| Crystal | Symmetry | System | Method | Remark | Result |
|---|---|---|---|---|---|
| non-polar Pbcn phase of HfO$_{2}$ with 6.25% of the cations replaced by Y and 6.25% by Nb | - | stress-free, Hf$_{28}$Y$_{2}$Nb$_{2}$O$_{64}$ SQS supercell, one configuration | r2SCAN+rVV10 | - | volume per cation site 36.61 Å³ |
| gaseous TaBr4 | - | name: tantalum tetrabromide | B2GP-PLYP-D3(BJ)//ωB97X-D3(BJ) | not checked against measurements | vertical ionization energy 6.95 eV; adiabatic ionization energy 6.71 eV; vertical electron affinity 1.71 eV; adiabatic electron affinity 1.97 eV; anion vertical detachment energy 2.27 eV |
| Ru(0001) with one hcp-bound O atom per four top-layer Ru atoms (2×2 periodicity) | - | surface Ru atom (bonded to 9 Ru, and to O of the adsorbate; 1.2 Å below the adsorbate-free surface's top heavy atom) beside intact adsorbed acetic acid, surface coverage 0.99 nm⁻² | r2SCAN+rVV10 | - | shortest bond length Ru-Ru 2.58 Å; longest bond length Ru-Ru 2.72 Å; bond length Ru-O (to the adsorbate) 2.13 Å |
| gaseous [ZnH(OMe)]2 | - | - | PBE0-D3(BJ) | - | dipole moment 0.10 D; HOMO energy -7.75 eV; theoretical HOMO-LUMO gap 7.46 eV; zero-point energy 254.0 kJ/mol; standard entropy at 298 K 443 J/(mol K); harmonic wavenumber of the strongest infrared band 1124 cm-1 |
| clean Pt(111) | - | ethanol adsorbed, 1.07 nm² supercell, gas pressure 10 Pa | transition-state theory on r2SCAN+rVV10 | its electronic state is in doubt | log10 of the equilibrium fractional coverage by the intact molecule, ignoring reactions (250 °C) -4.7 |
| gaseous GeH2(GeH3) | - | name: (germyl)dihydridogermanium | CCSD(T)//ωB97X-D3(BJ) | not checked against measurements | vertical ionization energy 8.18 eV; adiabatic ionization energy 7.46 eV; vertical electron affinity 1.31 eV; adiabatic electron affinity 2.08 eV; anion vertical detachment energy 2.77 eV |
| W(110) (clean) vs. a-SiO$_{2}$ (4.1 OH nm⁻²) | - | initial uptake of (cyclopentadienyl)tris(dimethylamido)hafnium after the inhibitor 3-hexyne (100 Pa; a full layer wherever it stays), precursor supplied at 10 Pa | transition-state theory on optB88-vdW//r2SCAN+rVV10 (no better than guessing on published processes) | r2SCAN+rVV10 missed its lab check on sticking probabilities; first steps on ideal surfaces, not a film's selectivity; one patch of a glass that a learned potential made; the slab has a lower form; this approach missed its lab check on selectivity; uptake on W(110) may be too low | log10 of the uptake rate on W(110) over that on SiO2 (150 °C) -31.8; log10 of the uptake rate on W(110) over that on SiO2 (250 °C) -27.8; log10 of the uptake rate on W(110) over that on SiO2 (350 °C) -25.1 |
| amorphous 2:1:2 indium-gallium-zinc oxide | - | O atom (bonded to 1 In, 1 Ga and 1 Zn; to 1 In, 1 Ga and 2 Zn without the defect; 3.30 Å from the defect) at interstitial H (charge +1; as a hydroxyl; nearest metals In at 2.5 Å, Ga at 2.7 Å, In at 2.7 Å, In at 2.9 Å and Ga at 2.9 Å) | LAK on r2SCAN geometries | such values missed their lab check; a learned potential made the glass | quadrupole coupling C_Q of ¹⁷O 4.65 MHz |
| amorphous 3:1:1 indium-gallium-zinc oxide | - | In atom (bonded to 5 O; 3.40 Å from the defect) at an O vacancy holding one H (charge +1; as H on metal; the missing O was bonded to 2 In and 2 Zn; nearest metals Zn at 2.0 Å, In at 2.1 Å, In at 2.4 Å, Zn at 2.6 Å and Zn at 3.1 Å) | HSE06 on r2SCAN geometries | such values missed their lab check, which had only other elements; a learned potential made the glass | quadrupole coupling C_Q of ¹¹⁵In 154 MHz |
| gaseous Ni(C2H4)(CO) | - | name: carbonyl(ethylene)nickel | ωB97X-D3(BJ) | - | shortest Ni-C distance (center to ligand) 1.754 Å; longest Ni-C distance (center to ligand) 1.984 Å; C-Ni-C2H4 angle 140 degrees |
| amorphous 4:2:3 indium-gallium-zinc oxide | - | O atom (bonded to 3 In; 3.05 Å from the defect) at an O vacancy holding one H (charge +1; as H on metal; the missing O was bonded to 2 In and 1 Zn; nearest metals In at 2.0 Å, Zn at 2.1 Å, In at 2.1 Å, Ga at 3.5 Å and In at 3.5 Å) | LAK on r2SCAN geometries | such values missed their lab check; a learned potential made the glass | quadrupole coupling C_Q of ¹⁷O 2.89 MHz |
| 4-atom Pt cluster on the Ir(111) surface | - | most stable three-dimensional or standing geometry | r2SCAN+rVV10 | - | shortest Pt-Pt distance within the cluster 2.51 Å; shortest distance to a surface Ir atom 2.53 Å; net Bader charge on the cluster -0.42 e; net Hirshfeld spin moment on the cluster 0.0 μB; adhesion energy against the free cluster frozen in this shape (positive if bound) 11.80 eV |
| Al$_{2}$La | Fd-3m | V_Al-V_La divacancy | r2SCAN | this method missed its lab check on diffusion in compounds | effective formation energy (stoichiometric crystal at 300 °C) 2.50 eV |
| gas-phase reaction BBr3 → BBr2 + Br | - | - | a collision-limit estimate on r2SCAN-D4//PBE0-D3(BJ) with Lindemann falloff | not checked against measurements | log10 of an upper bound on the rate constant in s⁻¹ (300 °C, in 100 Pa of N2) -22.8 |
| gas-phase reaction Al(EtCp)(CH3)2 → Al(EtCp)(CH3) + CH3 | - | - | a collision-limit estimate on ωB97M(2)//PBE0-D3(BJ) with Lindemann falloff | not checked against measurements | log10 of an upper bound on the rate constant in s⁻¹ (300 °C, in 100 Pa of N2) -11.6 |
| gas-phase reaction e + SbH$_{2}$(NCO) → NCO⁺ + SbH$_{2}$ + 2e | - | - | ωB97M-V//ωB97X-D3(BJ) | not checked against measurements | thermochemical threshold energy at 0 K 14.80 eV |